DFT results

At the HSE06 level, the (010) surface of SrGaBi (Pnma) (9.7 Å film) shows a calculated VBM–CBM gap of 0.20 eV.
At the HSE06 level, monoclinic In₂GeTe₆ (No. 15) shows a calculated VBM–CBM gap of 1.15 eV.